Calculated properties

| formula | symmetry | method | calculated electronic band gap [eV] |
|---|---|---|---|
| Cs3SbSe3 | P213 | HSE06 | 3.09 |